{"compound": "monoclinic V₃FeAs₄", "space_group": "Pm", "method": "r²SCAN", "remark": "metallic, and in good metals electrons carry most of the heat", "bulk modulus divided by modulus of rigidity": 1.48, "longitudinal elastic wave velocity (vl) [km s⁻¹]": 5.31, "sound velocity vT (shear mode) [km s⁻¹]": 3.16, "mean sound velocity vm [km s⁻¹]": 3.50, "ΘD [K]": 414, "minimum lattice thermal conductivity [W m-1 K-1]": 1.0}
{"compound": "orthorhombic TaNbIrPd", "space_group": "Pmmm", "method": "r²SCAN", "worst-axis ρ0λ [×10⁻¹⁶ Ω m²]": 7.64}
{"compound": "orthorhombic MgRuAs", "space_group": "Pnma", "method": "r²SCAN", "plasma energy [eV]": 3.36, "square root of the mean-square Fermi velocity [×10⁵ m/s]": 3.99, "resistivity–mean free path product (ρλ) [×10⁻¹⁶ Ω m²]": 18.5, "smallest principal plasma frequency [eV]": 2.67, "Drude plasma energy (maximum over directions) [eV]": 4.42, "resistivity × MFP along the best axis [×10⁻¹⁶ Ω m²]": 10.8}
{"compound": "orthorhombic Au₂Si", "space_group": "Pna2₁", "method": "r²SCAN", "volume per atom [Å³/atom]": 18}
{"compound": "monoclinic Ba₂CuPO", "space_group": "P2₁/m", "method": "r2SCAN shifted to the HSE06 gap", "long-wavelength index of refraction": 2.68, "optical permittivity ε_opt": 7.20, "refractive index n (λ = 589 nm)": 3.30, "long-wavelength refractive-index anisotropy": 0.379, "birefringence (λ = 589 nm)": 0.563, "direct absorption edge (α = 1 μm⁻¹) [eV]": 1.41}
{"compound": "trigonal Sc₂Te₃", "space_group": "P3̄1c", "method": "HSE06", "calculated band gap Eg [eV]": 0.9}
{"compound": "triclinic KLaHg₂Cl₈", "space_group": "P1̄", "method": "r2SCAN+rVV10", "closest Hg–Cl contact distance [Å]": 2.38, "closest La–Cl contact distance [Å]": 2.73, "closest K–Cl contact distance [Å]": 3.02}
{"compound": "tetragonal AcRhSbO", "space_group": "P4/nmm", "method": "r²SCAN", "average Bader charge of Ac [e]": 2.12, "average Bader charge of Rh [e]": -0.54, "average Bader charge of Sb [e]": -0.13, "average Bader charge of O [e]": -1.45}
{"compound": "trigonal CsPmCr₂O₈", "space_group": "P3̄m1", "method": "r²SCAN", "density of states effective mass for electrons [m₀]": 3.0, "300 K effective density of conduction-band states NC [cm^-3]": 1.3e+20, "energy of the next conduction band above the lowest one [eV]": 0.00, "hole eff. mass [m₀]": 4.5, "valence-band density-of-states effective mass [m₀]": 6.6, "effective density of states for holes at T = 300 K [cm^-3]": 4.2e+20}
{"compound": "tetragonal Sc₂Ti₂Ge₂N", "space_group": "I4/mmm", "method": "r²SCAN", "average Bader charge of Sc [e]": 1.55, "average Bader charge of Ti [e]": 1.35, "average Bader charge of Ge [e]": -1.94, "average Bader charge of N [e]": -1.91}
{"compound": "tetragonal La₅SnSe₄", "space_group": "I4/m", "method": "r2SCAN+rVV10", "optical dielectric constant (real part, 633 nm)": 2.8, "imaginary part of the dielectric function at 633 nm": 6.8}
{"compound": "orthorhombic SnVF₄", "space_group": "Cmmm", "method": "HSE06", "calculated band gap Eg [eV]": 2.0}
{"compound": "monoclinic Zr₂AsSe₆", "space_group": "C2/m", "method": "r2SCAN+rVV10", "worst-axis ρ0λ [×10⁻¹⁶ Ω m²]": 86.1}
{"compound": "triclinic C₈H₁₀Br₃Cu₂NO₂", "space_group": "P1̄", "method": "r2SCAN+rVV10", "first-order pressure coefficient of the electronic gap [meV/GPa]": 64.3, "calculated hydrostatic deformation potential of the gap (dE_g/dlnV) [eV]": -1.01, "calculated hydrostatic deformation potential of the lowest direct gap (dE/d ln V) [eV]": -1.28, "bulk modulus under hydrostatic loading [GPa]": 15.7}
{"compound": "orthorhombic TbRu₂CP", "space_group": "Cmcm", "method": "r²SCAN", "optical dielectric constant (real part, 633 nm)": 5.6, "imaginary part of the dielectric function at 633 nm": 18}
{"compound": "tetragonal Cu₅In", "space_group": "P4/mmm", "method": "r²SCAN", "ε″ (interband, 3 eV)": 9.4, "ε″ (interband, 5 eV)": 7.3}